First-principles data

DFT (r2SCAN) run on Mg₃Zn₈Al in R3m, No. 160 finished: minimum Zn–Zn interatomic distance = 2.54 Å, minimum Zn–Al interatomic distance = 2.95 Å, minimum Mg–Zn interatomic distance = 2.96 Å
DFT (r2SCAN) run on Sc₂HfGa₉ in P4/mmm, No. 123 finished: minimum Sc–Ga interatomic distance = 2.86 Å, minimum Ga–Ga interatomic distance = 2.87 Å, minimum Hf–Ga interatomic distance = 2.88 Å
r2SCAN+U run on Cs7Ni4F15 in P21/c finished: minimum Ni–F interatomic distance = 1.96 Å, minimum Cs–F interatomic distance = 2.93 Å
DFT (r2SCAN) run on VNi₅Pd₂ in Pbam, No. 55 finished: minimum V–Ni interatomic distance = 2.51 Å, minimum Ni–Ni interatomic distance = 2.53 Å, minimum Ni–Pd interatomic distance = 2.55 Å
DFT (r2SCAN) run on Ca₂Pt₃AlGe₄ in P-4m2, No. 115 finished: minimum Pt–Ge interatomic distance = 2.47 Å, minimum Al–Ge interatomic distance = 2.59 Å, minimum Ca–Ge interatomic distance = 3.17 Å
DFT (r2SCAN) run on Cs₄GeO₄ in P-1, No. 2 finished: minimum Ge–O interatomic distance = 1.78 Å, minimum Cs–O interatomic distance = 2.88 Å
r2SCAN+U run on CoMnGaO₄ in P4₁22, No. 91 finished: minimum Mn–O interatomic distance = 1.94 Å, minimum Ga–O interatomic distance = 1.95 Å, minimum Co–O interatomic distance = 1.97 Å
r2SCAN+U run on CrSbPoO₆ in P-31c, No. 163 finished: minimum Cr–O interatomic distance = 1.99 Å, minimum Sb–O interatomic distance = 1.99 Å, minimum Po–O interatomic distance = 2.26 Å
r2SCAN+rVV10 run on Tl3NdEr2S6 in C2/m finished: minimum Er–S interatomic distance = 2.72 Å, minimum Nd–S interatomic distance = 2.82 Å, minimum Tl–S interatomic distance = 3.16 Å
r2SCAN+rVV10 run on Ca₄Cu₃Sb₈ in P-4m2, No. 115 finished: minimum Cu–Sb interatomic distance = 2.51 Å, minimum Sb–Sb interatomic distance = 3.06 Å, minimum Ca–Cu interatomic distance = 3.19 Å, minimum Ca–Sb interatomic distance = 3.22 Å
r2SCAN+rVV10 run on Na₂SnTeS₄ in I-4, No. 82 finished: minimum Sn–S interatomic distance = 2.42 Å, minimum Te–S interatomic distance = 2.70 Å, minimum Na–S interatomic distance = 2.75 Å
r2SCAN+rVV10 run on ZrW₂O₈ in C2/m, No. 12 finished: minimum W–O interatomic distance = 1.76 Å, minimum Zr–O interatomic distance = 2.07 Å
DFT (r2SCAN) run on Mn₃Si₂Se₆ in P-31c, No. 163 finished: minimum Si–Se interatomic distance = 2.28 Å, minimum Mn–Se interatomic distance = 2.70 Å
r2SCAN+rVV10 run on Cs2CuVSe4 in Fddd finished: minimum V–Se interatomic distance = 2.30 Å, minimum Cu–Se interatomic distance = 2.40 Å, minimum Cs–Se interatomic distance = 3.58 Å
DFT (r2SCAN) run on La₃Pd₃Ge₈ in C2/m, No. 12 finished: minimum Pd–Ge interatomic distance = 2.46 Å, minimum La–Ge interatomic distance = 3.09 Å
r2SCAN+rVV10 run on Ba₂InSbP in P2₁/m, No. 11 finished: minimum In–P interatomic distance = 2.48 Å, minimum In–Sb interatomic distance = 2.85 Å, minimum Ba–P interatomic distance = 3.05 Å